First-principles data

With r²SCAN, we obtain for intermetallic Ba$_5$Ga$_2$ in Ibam, orthorhombic an intraband plasma frequency of 0.64 eV, a √⟨v_F²⟩ of 1.65 ×10⁵ m/s, a ρ$_{0λ}$ product of 227 ×10⁻¹⁶ Ω m², a ħω_p,min of 0.59 eV, a max. plasma freq. of 0.67 eV and a ρλ along the most favorable axis of 199 ×10⁻¹⁶ Ω m².